Calculated properties

r2SCAN gives a dilute F solute in rock-salt TaC (space group Fm-3m) an enthalpy of solution of F substituting for C of -1.95 eV, a ΔH_sol(F on C site) at saturation of 2.01 eV and a relaxation volume of F on the C site of 4.8 Å^3.
r2SCAN gives a dilute solid solution of fluorine in Al4HfC4 (space group P-3m1, no. 164) an enthalpy of solution of F substituting for C of -4.00 eV, a ΔH_sol(F on C site) at saturation of 1.03 eV and a relaxation volume of F on the C site of 2.3 Å^3.
PBEsol predicts that a dilute solid solution of fluorine in NbZr5C5 (space group C2/m, no. 12) has an enthalpy of solution of F substituting for C of -4.19 eV, a ΔH_sol(F on C site) at saturation of 0.38 eV and a relaxation volume of F on the C site of 3.7 Å^3.